Calculated properties

When the reaction Cl* + H* → HCl(g) (recombinative desorption) at neighbouring atoms of two dimers in one row (Si-Cl and Ge-H) on otherwise clean Si0.5Ge0.5(001)-(2×1) strained to the Si lattice constant (−2.0%) (2.36 nm² cell) is calculated with HSE06-D3(BJ)//r²SCAN+rVV10 (remark: r2SCAN+rVV10 missed its lab check on barriers; one random arrangement of the alloy; the saddle may be that of another motion), the activation barrier is 1.74 eV, the reverse barrier from the adsorbed products is 0.08 eV and the overall activation energy, largest rise from any state to a later one, with desorption included is 2.10 eV. When the reaction EtOH → C2H5O* + H* (by C-H scission; EtOH = ethanol) on pristine Mo(110) (1.12 nm² cell) is calculated with r²SCAN+rVV10 (remark: this method missed its lab check on barriers), the surface reaction barrier starting from the adsorbed state is 0.70 eV and the transition-state energy relative to the separated reactants is -0.39 eV. When the reaction N-H* + SiMe3(NMe2) → N-SiMe3* + HNMe2 (first ligand exchange) on β-Si3N4(10-10) with 4.5 surface NH2 and 4.5 surface NH species per square nanometre (1.32 nm² cell) is calculated with r²SCAN+rVV10 (remark: this method missed its lab check on barriers), the barrier height referenced to the adsorbed state is 1.80 eV, the transition-state energy relative to the separated reactants is 1.09 eV, the reverse barrier from the adsorbed products is 1.61 eV and the overall activation energy, largest rise from any state to a later one, with desorption included is 1.80 eV. When the reaction C2H5O* + H2 → EtOH + H* at a full inhibitor layer of ethanol (bound by EtOH → C2H5O* + ½ H2; 4.7 per nm²) on bare Cu(111) (1.48 nm² cell) is calculated with RPBE//r²SCAN+rVV10 (remark: r2SCAN+rVV10 missed its lab check on layers' densities and losses), the surface reaction barrier starting from the adsorbed state is 0.68 eV, the transition-state energy relative to the separated reactants is 0.69 eV, the energy change of reaction from isolated reactants to adsorbed products is -0.30 eV, the overall energy change of reaction from isolated reactants to isolated products is -0.91 eV and the product desorption energy is -0.62 eV. When the reaction O-HfCl3* + Me2NNH2 → O-HfCl2(NHNMe2)* + HCl (co-reactant's ligand exchange; following O-H* + HfCl4 → O-HfCl3* + HCl; the grafted Hf is bonded to one O and one OH of the surface) on hydroxylated α-cristobalite SiO2(101) with 4.9 single silanols per nm² (1.63 nm² cell) is calculated with HSE06-D3(BJ)//r²SCAN+rVV10 (remark: r2SCAN+rVV10 missed its lab check on barriers; a barrierless path may exist; a lower path may exist; the saddle may be that of another motion), the barrier height referenced to the adsorbed state is 1.03 eV, the transition-state energy relative to the separated reactants is -0.15 eV, the Ea,rev (from an intermediate) is 0.44 eV and the overall activation energy, largest rise from any state to a later one, with desorption included is 1.40 eV. When the reaction InCH3(g) + NH2* → NH(InH(CH3))* (insertion in a surface bond) at a surface Ga atom on H-terminated GaN(0001) apart from the reaction site (H on three top atoms in four, a neighbouring Ga bears H, 1.05 nm² cell) is calculated with ωB97M-V//r²SCAN+rVV10 (remark: not checked against measurements; the surface rearranged as it relaxed), the barrier height referenced to the adsorbed state is 3.31 eV, the transition-state energy relative to the separated reactants is 0.65 eV and the Ea,rev is 2.02 eV. We ran HSE06-D3(BJ)//r²SCAN+rVV10 on the etch step H(g) → H (on the site's own Si), with the surface's Si-Si (the named bond) parted (the first reaction of H• near the Si-Si back bond of (*Si)2SiCl2; once the site has reacted with 1 Cl2) on Si(111) with a full layer of Cl, one on each top Si atom (1.15 nm² cell) (remark: this method missed its lab check on barriers; an adsorbed atom starts beneath the surface; another bond may react more easily; includes the strain of a crowded layer; semilocal DFT tends to lower or remove radicals' barriers; the path was followed in a higher electronic state) and found that its E(TS) − E(adsorbed state) is 0.19 eV, its transition-state energy relative to the separated reactants is 0.17 eV and its Ea,overall (largest rise from any state to a later one) is 0.19 eV. We ran r²SCAN+rVV10 on the reaction Mg(C5H5)2(g) + H* → MgC5H5* + C5H6(g) (exchange with a surface group; the molecule's C atom bonds to the surface group's H atom, and the rest of the molecule stays on the surface) at a surface Ga atom on H-covered (0001) surface of Al0.25Ga0.75N (H on three top atoms in four, 1.04 nm² cell) (remark: not checked against measurements; a higher saddle may lie on the way; a lower path may exist; crowded by its periodic images; one random arrangement of the alloy; other bonds change too) and found that its activation energy from the start of the reaction path is 1.09 eV, its transition-state energy relative to the separated reactants is -0.01 eV and its reverse barrier from the adsorbed products is 0.14 eV. When the reaction H* + H* → H2(g) (recombinative desorption) at two top atoms that surface each other across a trough (Ge-H and Ge-H) on H-terminated Ge(110) (1.36 nm² cell) is calculated with r²SCAN+rVV10 (remark: this method missed its lab check on barriers), the activation barrier is 1.73 eV and the reverse barrier from the adsorbed products is 0.10 eV. When the reaction O-H* + SiMe3(NMe2) → O-SiMe3* + HNMe2 (first ligand exchange) on hydroxylated α-Al2O3(1-102), with 4.1 terminal OH and 4.1 bridging OH per nm² (1.22 nm² cell) is calculated with r²SCAN+rVV10 (remark: this method missed its lab check on barriers; other bonds change too; the saddle may be that of another motion), the barrier height referenced to the adsorbed state is 0.25 eV, the transition-state energy relative to the separated reactants is -0.61 eV, the reverse barrier from the adsorbed products is 0.99 eV and the overall activation energy, largest rise from any state to a later one, with desorption included is 0.59 eV. When the reaction GeH4(g) + H* → GeH3* + H2(g) (exchange with a surface group; the molecule's Ge atom gives one of its own H atoms to the leaving group, and takes the surface's) at a surface Si atom on hydrogen-terminated Si(001)-2×1 surface with one carbon atom just beneath the reaction site (2.36 nm² cell) is calculated with HSE06-D3(BJ)//r²SCAN+rVV10 (remark: not checked against measurements), the barrier height referenced to the adsorbed state is 2.15 eV, the transition-state energy relative to the separated reactants is 1.84 eV, the reverse barrier from the adsorbed products is 2.27 eV and the overall activation energy, largest rise from any state to a later one, with desorption included is 2.15 eV. We ran r²SCAN+rVV10 on the etch step ClF3(g) → Cl (on 3 Ti) + 3 F (each on 3 Ti) (ClF3 breaking its Cl-F bond) on bare Ti(0001) (1.19 nm² cell) (remark: not checked against measurements; no saddle was found; r2SCAN+rVV10's magnetism here may be an artefact) and found that its activation energy from the initial state is 0.00 eV. We ran rev-vdW-DF2//r²SCAN+rVV10 on the ligand transfer F* + HCl → Cl* + HF, which hands Cl to a top Ga atom (originally bonded to 5 F) on GaF3(01-12) slab at its fivefold-coordinated site (2.01 nm² cell) (remark: r2SCAN+rVV10 missed its lab check on barriers; a higher saddle may lie on the way; no saddle was found; the ligand ends on another atom) and found that its activation energy from the initial state is 0.76 eV. We ran rev-vdW-DF2 on r²SCAN+rVV10 geometries on the reaction Si-O + NH3 → Si-NH2 + H-O of one molecule with one Si-O bond in organosilicate glass (SiCOH) with two methyl groups to three Si (modelled as Si27C18O45H54) (at the bond with the lowest transition state found) (remark: barely checked against measurements; the glass is a bond-switching model; probably about 0.2 eV too low, to judge by coupled cluster on molecules) and found that its barrier height from the molecule's lowest-energy configuration adjacent to the bond is 1.27 eV. We ran RPBE//r²SCAN+rVV10 on the reaction BuPO3H2 → C4H10O3P* + H* (by C-H scission; BuPO3H2 = butylphosphonic acid) on pristine W(110) (1.13 nm² cell) (remark: r2SCAN+rVV10 missed its lab check on barriers) and found that its surface reaction barrier starting from the adsorbed state is 1.27 eV and its transition-state energy relative to the separated reactants is 0.77 eV. We ran HSE06-D3(BJ)//r²SCAN+rVV10 on the reaction Cl* + H* → HCl(g) (recombinative desorption) at neighbouring atoms of two dimers in one row (Si-Cl and Sn-H) on otherwise clean Si(001)-2×1 (2.36 nm² cell) (remark: r2SCAN+rVV10 missed its lab check on barriers; a state with two lone dangling bonds may have a lower, spin-polarized form; the saddle may be that of another motion) and found that its activation barrier is 1.75 eV, its reverse barrier from the adsorbed products is 0.00 eV and its overall activation energy, largest rise from any state to a later one, with desorption included is 1.83 eV.